{"formula": "Rb4 S8 Sb1 Y3", "sg": "R-3m", "xc": "HSE06", "computed band gap [eV]": 2.64}
{"formula": "VRu2Zn", "sg": "Cmcm", "xc": "r²SCAN", "electronic DOS at the Fermi energy [per eV per atom]": 0.69}
{"formula": "Ba1 S4 Sc2", "sg": "Pnma", "xc": "r²SCAN", "formation energy [eV atom⁻¹]": -2.31}
{"formula": "Mn1 W5", "sg": "Cmmm", "xc": "r²SCAN", "W–W nearest-neighbor distance [Å]": 2.69, "minimum W–Mn interatomic distance [Å]": 2.70}
{"formula": "Ag1 Ca3 S8 Y3", "sg": "R-3m", "xc": "r²SCAN + spin-orbit coupling", "VB spin splitting [meV]": 0.00, "spin-splitting coefficient αVB [eV Å]": 0.00, "conduction-electron spin splitting [meV]": 0.00, "conduction-band spin-splitting coefficient α [eV Å]": 0.00}
{"formula": "ScMgHf2N", "sg": "P4/mmm", "xc": "r²SCAN", "Mg quadrupolar coupling constant CQ (absolute value) [MHz]": 0.421, "highest zero-field quadrupole resonance frequency of the Mg nuclei [MHz]": 0.126, "principal component of the electric field gradient at the hafnium site [×10²¹ V/m²]": -38.8, "Hf quadrupolar asymmetry parameter ηQ": 0.34, "Hf quadrupolar coupling constant CQ (absolute value) [MHz]": 3158, "highest zero-field quadrupole resonance frequency of the Hf nuclei [MHz]": 669}
{"formula": "B2 Co1 Ta2", "sg": "Immm", "xc": "r²SCAN", "mean Ta Bader volume [Å³]": 12.4, "mean Co Bader volume [Å³]": 11.1, "mean B Bader volume [Å³]": 9.4}
{"formula": "K2ThCl8", "sg": "C2/m", "xc": "r²SCAN+rVV10", "crystallographic density Dx [g/cm³]": 2.67}